{"compound": "ordered Mg0.5Cd0.5Se (11-20)", "space_group": "R-3m, No. 166", "system": "5.9 Å thick", "method": "HSEsol", "WF [eV]": 5.05}
{"compound": "HfZrCN (11-20)", "space_group": "P3m1, No. 156", "system": "8.0 Å thick", "method": "optB88-vdW", "WF [eV]": 3.83}
{"compound": "Mg4IrRh3 (10-10)", "space_group": "R-3m, No. 166", "system": "5.0 Å thick", "method": "PBEsol", "WF [eV]": 3.65}
{"compound": "Au2Cu3In", "space_group": "P-62m", "system": "(10-10) surface, 8.5 Å film", "method": "PBEsol", "WF [eV]": 5.02}
{"compound": "Zr2TiNbN4 (110)", "space_group": "P4mm, No. 99", "system": "8.9 Å thick", "method": "PBEsol", "WF [eV]": 2.60}
{"compound": "CoNi4Cu5 (100)", "space_group": "C2/m, No. 12", "system": "12.4 Å thick", "method": "WC", "WF [eV]": 4.26}
{"compound": "NbMo5 (010)", "space_group": "C2/m, No. 12", "system": "4.5 Å thick", "method": "r2SCAN", "WF [eV]": 4.40}
{"compound": "Au12Ge (001)", "space_group": "Im-3, No. 204", "system": "7.7 Å thick", "method": "r2SCAN", "WF [eV]": 4.97}